crystal	symmetry	theory	result
CsCdVO4	P21	DFT-r2SCAN	E_form -2.2 eV per atom
rhombohedral SnPd6Sr2As	R-3m, no. 166	DFT-r2SCAN	occupation n_4s per As atom 1.5; centre of gravity of the occupied As 4s states with respect to the Fermi energy -12.39 eV; occupation n_4p per As atom 3.8; centre of gravity of the occupied As 4p states with respect to the Fermi energy -4.23 eV
CaGa2Bi	P4/mmm	DFT-r2SCAN	plasma frequency 6.60 eV; rms Fermi velocity ⟨v_F²⟩^(1/2) 9.17 ×10⁵ m/s; figure of merit ρ0λ 11.1 ×10⁻¹⁶ Ω m²; minimum plasma frequency 6.42 eV; plasma frequency along the direction where it is highest 6.96 eV; product of resistivity and electron mean free path along the most favourable axis 9.99 ×10⁻¹⁶ Ω m²
B19 CuNiTi2	Pmm2, no. 25	DFT-r2SCAN	average Bader charge of Ti 1.23 e; average Bader charge of Ni -1.31 e; average Bader charge of Cu -1.15 e
rhombohedral AlInSr3O6	R-3c, no. 167	r2SCAN shifted to the HSE06 gap	n(0) 1.87; ε∞ 3.51; refractive index at 589 nm 1.91; birefringence in the long-wavelength limit 0.067; birefringence at 589 nm 0.073; Abbe number Vd 39
CaAuScTe3	Cmcm	r2SCAN+rVV10	electric field gradient Vzz at Ca -0.80 ×10²¹ V/m²; calcium electric field gradient (EFG) asymmetry parameter 0.47; Ca quadrupolar coupling constant CQ (absolute value) 0.793 MHz; frequency of the uppermost Ca NQR line 0.166 MHz; electric field gradient Vzz at Sc 2.09 ×10²¹ V/m²; scandium electric field gradient (EFG) asymmetry parameter 0.57
ZrPd9Sn2	P4/mmm	DFT-r2SCAN	DOS at EF with SOC 0.21 per eV per atom
trigonal AlGaNi4Zr2	P-3m1, no. 164	DFT-r2SCAN	absorption cross section per unit volume of a small sphere in water from 400 to 700 nm 12 μm²/μm³; absorption cross section per unit volume of a small sphere in water from 700 to 1350 nm 7.4 μm²/μm³
tetragonal ZnFr3Br5	I4/mcm, no. 140	r2SCAN+rVV10	avg. Bader vol. (Fr) 43.5 Å³; avg. Bader vol. (Zn) 13.5 Å³; avg. Bader vol. (Br) 42.2 Å³
orthorhombic Pd6MgY5	Immm, no. 71	DFT-r2SCAN	unscreened Drude plasma frequency ħω_p 4.64 eV; minimum unscreened plasma energy over polarizations 4.31 eV; lowest plasmon energy 11.29 eV; −ε1/ε2 at 633 nm 1.2; fraction of incident sunlight absorbed by an opaque specimen 35 %; VLT (10 nm film) 54 %
monoclinic BaSeS2	C2/c, no. 15	r2SCAN+rVV10	electric field gradient Vzz at Ba 11.9 ×10²¹ V/m²; barium electric field gradient (EFG) asymmetry parameter 0.03; Ba quadrupolar coupling constant CQ (absolute value) 68.0 MHz; frequency of the uppermost Ba NQR line 34.0 MHz; electric field gradient Vzz at Se -56.5 ×10²¹ V/m²; selenium electric field gradient (EFG) asymmetry parameter 0.42
trigonal MoWTe2Se2	P-3m1, no. 164	r2SCAN+rVV10	E_form -0.4 eV per atom